DFT results

## Ti$_3$B$_4$ (001) deposited on YNiBi (110)
r²SCAN+rVV10 results
minimum distance across the interface d$_{min}$: 2.17 Å
potential step due to the interface dipole: 0.208 eV